HfSiO₄ (space group I4₁/amd), manganese incorporated on the hafnium sublattice, charge 0, spin 3/2, about C2v symmetry, nucleus: O with 1 Si at 1.64 Å, 1 Mn at 2.10 Å and 1 Hf at 2.27 Å, 2.1 Å from the atom with the most spin, mean of 2 alike by PBEsol on HSE06 geometries => Fermi contact hyperfine coupling a_iso of ¹⁷O -6.73 MHz, ¹⁷O anisotropic hfi parameter (A∥ − a)/2 1.89 MHz, ¹⁷O quadrupolar coupling constant C_Q -4.50 MHz, N↑ − N↓ in the atom's Voronoi cell 0.021 electrons
amorphous GaZnO_x (Ga/Zn = 5/1), O atom (neighbours Ga at 1.89 Å (which has 4 O), Ga at 1.91 Å (5 O), Ga at 2.05 Å (5 O); 2.55 Å from the defect) at an O vacancy (charge +2; the missing O was bonded to 3 Ga and 1 Zn; nearest metals Ga at 1.9 Å, Ga at 2.3 Å, Zn at 2.5 Å, Ga at 2.8 Å and Ga at 3.0 Å) by r2SCAN with a full core hole (remark: such values missed their lab check; a learned potential made the glass; includes a lasting rearrangement of the glass) => defect-induced shift of the same atom's O K-edge onset 0.09 eV, centre-of-gravity shift of the O K-edge absorption spectrum with respect to the same atom in the defect-free cell -0.24 eV
the reaction COH* → CO* + H* on Hf/N-terminated HfN(100) by harmonic transition-state theory on r2SCAN+rVV10//rev-vdW-DF2 (remark: the same calculation in rev-vdW-DF2 missed its lab check on barriers) => log10 of the forward rate constant in s⁻¹ at 200 °C 4.8, log10 of the forward rate constant in s⁻¹ at 300 °C 6.2, log10 of the forward rate constant in s⁻¹ at 400 °C 7.2, log10 of the reverse rate coefficient in s⁻¹ per surface site at 300 °C, for unit coverages of the reacting species -9.0
H_i near the SiO₂/Al₀.₂₅Ga₀.₇₅N interfaces (polar faces of Al₀.₂₅Ga₀.₇₅N), 3.6 Å into amorphous SiO₂ from interface 1 (metal-polar Al₀.₂₅Ga₀.₇₅N(0001)/SiO₂), bonded to 1 O at charge +1 and to 1 Si at charge -1 by HSE06 hybrid DFT (remark: one site in one model; shallow levels aren't counted; the defect moves or rebonds away from this site; its depth differs with its charge) => equilibrium trap charge state with the Fermi level at E_v of Al₀.₂₅Ga₀.₇₅N 1 e, q (E_F at Al₀.₂₅Ga₀.₇₅N CBM) -1 e